rev-vdW-DF2 gives Si3H8_ad on the CoSi(100) facet terminated by both Co and Si and already bearing CO at a surface density of 3.4 nm⁻² (1.17 nm² surface supercell) (remark: this method missed its lab check on clean surfaces; it may split as it lands) an energy of adsorption (negative = exothermic) of -2.42 eV. RPBE//rev-vdW-DF2 predicts that NH3 on acac-precovered Mo(321) (1.8 acac/nm²) (1.67 nm² cell, acac: acetylacetonate) (remark: the same calculation in rev-vdW-DF2 missed its lab check on clean surfaces; the layer has a lower arrangement that the search missed) has an energy of adsorption (negative = exothermic) of -0.72 eV.